Calculated properties

[rVV10] Si₅Ge₃Sn₂ (R3m, #160), at p = 4 GPa: near-Fermi-level density of states (DOS, window half-width ≈ 0.2 eV) = 0.082 states/eV per atom
[HISS] Ga₂Pd₂Ge (P-3m1, #164): near-Fermi-level density of states (DOS, window half-width ≈ 0.2 eV) = 0.194 states/eV per atom
[PBEsol] Mo₃Nb₂ (I4/mmm, #139): near-Fermi-level density of states (DOS, window half-width ≈ 0.2 eV) = 0.537 states/eV per atom, Voigt–Reuss–Hill shear modulus = 96.16 GPa, Young's modulus (Voigt–Reuss–Hill average) = 254.6 GPa, elastic stiffness c11 = 430.1 GPa, elastic stiffness c12 = 146.1 GPa, elastic stiffness c13 = 148.9 GPa
[r2SCAN] SnTaBa₂O₆ (P4/mmm, #123), at p = 12 GPa: near-Fermi-level density of states (DOS, window half-width ≈ 0.2 eV) = 0.288 states/eV per atom
[LDA] Sc3ZnAl2 (P4/mmm), -3% biaxial strain in the (110) plane: near-Fermi-level density of states (DOS, window half-width ≈ 0.2 eV) = 0.589 states/eV per atom, E_strained − E_unstrained = 22.27 meV atom⁻¹, average in-plane stress (tensile positive) = -7.063 GPa
[r²SCAN+SOC] NbRhPtCu (I-4m2): near-Fermi-level density of states (DOS, window half-width ≈ 0.2 eV) = 0.407 states/eV per atom, average Fermi velocity = 5.720 10⁵ m/s
[HSE06] InMg₃Ni₂Rh₂ (Fmmm, #69), ε_biax = +3% in the (100) plane: near-Fermi-level density of states (DOS, window half-width ≈ 0.2 eV) = 0.190 states/eV per atom, E_strained − E_unstrained = 16.47 meV atom⁻¹, average in-plane stress (tensile positive) = 5.923 GPa
[HSE12] LiAu (P2₁3, #198), keeping the AuZn lattice: near-Fermi-level density of states (DOS, window half-width ≈ 0.2 eV) = 0.203 states/eV per atom